Computed values

| compound | case | theory | remark | work-function modification Δϕ due to the coating [eV] |
|---|---|---|---|---|
| bare Ru(0001) | ordered monolayer of the carboxylic acid C12H24O3 (R-COOH → RCOO* + ½ H2, R = 11-hydroxyundecyl), 3.97 molecules per nm², 1 per cell | r²SCAN+rVV10 on rev-vdW-DF2 geometries | this kind of calculation missed its lab check; such changes were mostly too negative | -2.70 |